First-principles data

(CH3)2NNH2 on the (110) surface of molybdenum precovered with 10.7 fluorine atoms per nm², simulation cell of 1.12 nm² in the surface plane
functional: RPBE//rev-vdW-DF2
remark: the same calculation in rev-vdW-DF2 missed its lab check on clean surfaces; the layer rearranges into a higher form than its reference, and a lower one may exist; the layer has a lower arrangement that the search missed
E_ads (negative if bound): -0.81 eV
ΔΔE_ads vs. clean surface (positive = weaker binding): -0.20 eV